r2SCAN run on CuMg3O4 [I4/mcm] finished: theoretical density = 4.46 g/cm3, ΔE vs. competing phases = 21 meV/atom, cohesive energy = 4.95 eV/atom
r2SCAN run on BiCrO4 [I4_1/amd] (remark: the magnetic order is undecided) finished: largest site-resolved magnetic moment = 0.84 μB, μ0M = 0.14 T, unsigned degree of spin polarisation at EF = 100 %, ferromagnetic stabilization energy relative to the lowest competing magnetic order = 22 meV per magnetic atom
r2SCAN run on YCuP [P63/mmc] finished: modulus of rigidity = 81 GPa, tensile modulus = 199 GPa
r2SCAN+U run on AlCrF6 [R-3] finished: formation energy = -3.5 eV/atom